We ran PBEsol on monoclinic Al3BNP3 (Cm) and found that its bulk modulus B is 106 GPa.

We ran MACE-MPA-0 (machine-learned potential) on Cu3Pt (Pmm2) and found that its atomic volume is 13.1 Å³ per atom.

When tetragonal CuAuSn (I4/mmm) (+1.5% (001) biaxial strain) is calculated with r2SCAN, the atomic volume is 18.3 Å³ per atom.

We ran rVV10 on trigonal Sn2HfS2Se4 (P3m1) and found that its wavenumber of the lowest-lying optical phonon at the Brillouin zone centre (negative if imaginary) is 17.24 cm^-1.